DFT results

formula	case	theory	remark	free-surface segregation energy from a substitutional site in bulk Mo (negative if bound) (solute at its most stable site on either fracture surface) [eV]
Hf at the Σ3 (112)[1-10] symmetric tilt grain boundary of bcc Mo	0.73 nm² per solute atom	DFT-r2SCAN	not checked against measurements	-0.55